First-principles data

tantalum monocarbide (TaC) (space group Fm-3m, #225), I trapped at a vacancy of Ta by r²SCAN+rVV10 on rescaled r²SCAN geometries (remark: not checked against measurements; the small cell strains the interstitial, raising its energy) → common logarithm of the vacancy content per matrix atom that puts half of the I in I–vacancy complexes at 100 °C -101.6, common logarithm of the vacancy content per matrix atom that puts half of the I in I–vacancy complexes at 400 °C -56.1, common logarithm of the vacancy content per matrix atom that puts half of the I in I–vacancy complexes at 800 °C -35.0
near-interface Ge vacancy in SiO2/Ge(001), 0.8 Å into the Ge from interface 1, at a site bonded to 2 Ge + 2 O by HSE06 (remark: one site in one model; this method missed its lab check) → isotropic hyperfine coupling constant A_iso of the 73Ge nucleus with the most spin density, charge state +1 -115.9 MHz
the aqueous equilibrium [As(C2H4NO2)(OH)5]⁻ ⇌ [AsO3(C2H4NO2)]²⁻ + 2 H2O + H⁺, ligand, in any protonation state: glycinate by ωB97M-V/C-PCM//B3LYP-D4 with no outer waters and a literature proton hydration energy (remark: the same calculation in ωB97M-V/SMD missed its lab check) → acidity constant pK_a at 25 °C 14.1
vitreous GeS2, reaction Ge-S + HCl → Ge-Cl + H-S of one molecule with one Ge-S bond, product of attack on Ge with 2 S ligands, at one bond of length 2.34 Å selected for a low TS, leaving S attached to 2 Ge at 83° relative to the bond by r²SCAN+rVV10 (remark: a learned potential made the glass) → partial charge of the attacked germanium from Bader analysis 0.97 e, net Bader charge on the departing S -0.38 e, Bader effective charge of the Cl atom originating from the molecule -0.58 e, Bader charge on the transferred H atom 0.04 e